Simulation summary

## Na2TeSOF4 (No. 8)
DD-RSH-CAM+SOC results
computed band gap: 5.79 eV

## Ta-Pt compound TaPt (No. 129), biaxial ε∥ = -1.5%, (100) plane
HSE06 hybrid DFT results
computed band gap: 0.00 eV
experimental value: unstrained TaPt (phase not stated): band gap = 0 eV (a metal, no gap)

## C6Br4O6Ru2 (C2/m), at 0.5 GPa
DSH results
computed band gap: 5.19 eV

## Na2CuAsTe4 (I-42m)
HISS results
remark: doubtful
computed band gap: 0.73 eV